{"formula": "monoclinic potassium silver barium chloride K2Ag2BaCl6", "sg": "C2/m", "xc": "r2SCAN+rVV10 shifted to the HSE06 gap", "zero-frequency electronic refractive index": 1.67, "electronic dielectric constant": 2.80, "589 nm refractive index": 1.70, "birefringence Δn at long wavelengths": 0.060, "birefringence Δn at 589 nm": 0.065, "νd": 37}
{"formula": "MgHg2CdTe4", "sg": "I-42m", "xc": "r2SCAN+rVV10 shifted to the HSE06 gap", "zero-frequency electronic refractive index": 2.89, "electronic dielectric constant": 8.38, "589 nm refractive index": 3.32, "birefringence Δn at long wavelengths": 0.022, "birefringence Δn at 589 nm": 0.037, "E_onset (direct absorption, α = 1/μm) [eV]": 1.15}
{"formula": "half-Heusler LiMgBi", "sg": "F-43m", "xc": "r2SCAN+rVV10 shifted to the HSE06 gap", "zero-frequency electronic refractive index": 3.17, "electronic dielectric constant": 10.1, "589 nm refractive index": 3.80, "E_onset (direct absorption, α = 1/μm) [eV]": 1.19, "calculated absorption onset relative to the band gap [eV]": 0.07, "E_onset (direct absorption, α = 10/μm) [eV]": 2.26}
{"formula": "TlSrMoF6", "sg": "P-31c", "xc": "r2SCAN+U shifted to the HSE06 gap", "zero-frequency electronic refractive index": 1.59, "electronic dielectric constant": 2.54, "589 nm refractive index": 1.62, "birefringence Δn at long wavelengths": 0.023, "birefringence Δn at 589 nm": 0.023, "νd": 35}
{"formula": "trigonal NaGaP2Se6", "sg": "P-31c", "xc": "r2SCAN+rVV10 shifted to the HSE06 gap", "zero-frequency electronic refractive index": 2.70, "electronic dielectric constant": 7.29, "589 nm refractive index": 3.00, "birefringence Δn at long wavelengths": 0.407, "birefringence Δn at 589 nm": 0.593, "E_onset (direct absorption, α = 1/μm) [eV]": 2.35}
{"formula": "cubic Fr2NaSbBr6", "sg": "Fm-3m", "xc": "r2SCAN+rVV10 shifted to the HSE06 gap", "zero-frequency electronic refractive index": 1.99, "electronic dielectric constant": 3.98, "589 nm refractive index": 2.09, "νd": 12, "E_onset (direct absorption, α = 1/μm) [eV]": 3.41, "calculated absorption onset relative to the band gap [eV]": 0.24}
{"formula": "BiSc2IrO8", "sg": "Cmmm", "xc": "r2SCAN shifted to the HSE06 gap", "zero-frequency electronic refractive index": 2.53, "electronic dielectric constant": 6.38, "589 nm refractive index": 2.92, "birefringence Δn at long wavelengths": 0.493, "birefringence Δn at 589 nm": 0.575, "E_onset (direct absorption, α = 1/μm) [eV]": 2.24}
{"formula": "trigonal calcium platinum vanadium oxide CaPtV2O8", "sg": "P-3m1", "xc": "r2SCAN shifted to the HSE06 gap", "zero-frequency electronic refractive index": 2.16, "electronic dielectric constant": 4.68, "589 nm refractive index": 2.26, "birefringence Δn at long wavelengths": 0.008, "birefringence Δn at 589 nm": 0.028, "νd": 15}
{"formula": "triclinic C6H15Cu6NS5", "sg": "P-1", "xc": "r2SCAN+rVV10 shifted to the HSE06 gap", "zero-frequency electronic refractive index": 2.09, "electronic dielectric constant": 4.37, "589 nm refractive index": 2.22, "birefringence Δn at long wavelengths": 0.045, "birefringence Δn at 589 nm": 0.112, "E_onset (direct absorption, α = 1/μm) [eV]": 2.64}
{"formula": "PdRhF6", "sg": "P21/c", "xc": "r2SCAN shifted to the HSE06 gap", "zero-frequency electronic refractive index": 2.58, "electronic dielectric constant": 6.66, "589 nm refractive index": 3.24, "birefringence Δn at long wavelengths": 0.588, "birefringence Δn at 589 nm": 1.652, "E_onset (direct absorption, α = 1/μm) [eV]": 1.69}
{"formula": "La2CdCoO6", "sg": "R-3", "xc": "r2SCAN+U shifted to the HSE06 gap", "zero-frequency electronic refractive index": 2.46, "electronic dielectric constant": 6.05, "589 nm refractive index": 2.70, "birefringence Δn at long wavelengths": 0.051, "birefringence Δn at 589 nm": 0.052, "νd": 5.8}
{"formula": "tetragonal ordered Mg0.4Cd0.2Zn0.4Te", "sg": "I-4m2", "xc": "r2SCAN+rVV10 shifted to the HSE06 gap", "zero-frequency electronic refractive index": 2.53, "electronic dielectric constant": 6.38, "589 nm refractive index": 2.77, "birefringence Δn at long wavelengths": 0.005, "birefringence Δn at 589 nm": 0.022, "E_onset (direct absorption, α = 1/μm) [eV]": 2.38}
{"formula": "orthorhombic gallium tantalate", "sg": "Pnc2", "xc": "r2SCAN shifted to the HSE06 gap", "zero-frequency electronic refractive index": 2.10, "electronic dielectric constant": 4.41, "589 nm refractive index": 2.14, "birefringence Δn at long wavelengths": 0.109, "birefringence Δn at 589 nm": 0.119, "νd": 35}
{"formula": "Sr4BiNTe", "sg": "I4mm", "xc": "r2SCAN shifted to the HSE06 gap with spin–orbit coupling", "zero-frequency electronic refractive index": 2.62, "electronic dielectric constant": 6.89, "589 nm refractive index": 3.04, "birefringence Δn at long wavelengths": 0.073, "birefringence Δn at 589 nm": 0.137, "E_onset (direct absorption, α = 1/μm) [eV]": 1.51}
{"formula": "orthorhombic rubidium sodium rhenium hydride RbNaReH9", "sg": "Pnma", "xc": "r2SCAN shifted to the HSE06 gap", "zero-frequency electronic refractive index": 1.75, "electronic dielectric constant": 3.07, "589 nm refractive index": 1.78, "birefringence Δn at long wavelengths": 0.011, "birefringence Δn at 589 nm": 0.011, "νd": 40}
{"formula": "CsYIn2Cl6", "sg": "R3", "xc": "r2SCAN+rVV10 shifted to the HSE06 gap", "zero-frequency electronic refractive index": 1.87, "electronic dielectric constant": 3.51, "589 nm refractive index": 1.94, "birefringence Δn at long wavelengths": 0.014, "birefringence Δn at 589 nm": 0.015, "νd": 19}